Simulation summary

We ran RPA@r2SCAN on rhombohedral ScVN2 (R-3m, rhombohedral) and found that its formation energy per atom is -1.6 eV atom⁻¹.